DFT results

Compound, Symmetry, Functional, Ba–neighbour distance averaged over the 12 closest atoms [Å]
BaSrTiNbO6, Pmmm, PBE, 2.873